## V5Se2S2 [C2/m], neutral V-on-Se antisite, 27-atom cell, from the pure elements
r²SCAN results
formation energy: 3.28 eV

## Ta2WTiC4 [No. 65], neutral missing Ti atom (VTi), 32-atom host supercell, chemical potentials taken from the elemental phases
HSE06 results
remark: doubtful: it includes the strain energy of another functional's geometry
formation energy: 5.16 eV

## Y2Sc4InN7 [No. 12], neutral Y-on-Sc antisite defect (YSc) (site 2 of 2), 42-atom host supercell, chemical potentials taken from the elemental phases
AM05 results
remark: doubtful: it includes the strain energy of another functional's geometry
formation energy: 0.36 eV

## Ga6AlPAs6 [No. 160], neutral Al self-interstitial (Al_i), 42-atom host supercell, chemical potentials taken from the elemental phases
r²SCAN results
formation energy: 3.84 eV

## Fe11Co5 [No. 123], neutral missing Co atom (VCo) (site 1 of 3), Fe-rich environment, 32 atoms per supercell
PBEsol results
formation energy: 2.06 eV

## Cs2RbFeF6 [No. 225], neutral interstitial Li (Li_i), 30-atom host supercell, chemical potentials taken from the elemental phases
r2SCAN+rVV10 results
remark: doubtful: it includes the strain energy of another functional's geometry
formation energy: -1.12 eV

## MnCo6P4 [No. 187], neutral missing Co atom (VCo) (11-fold site), 33-atom host supercell, chemical potentials taken from the elemental phases
r²SCAN results
formation energy: 0.97 eV

## HfRhSn [No. 190], neutral missing Rh atom (VRh) (9-fold site), 36-atom host supercell, chemical potentials taken from the elemental phases
MACE-MPA-0 (machine-learned potential) results
formation energy: 2.02 eV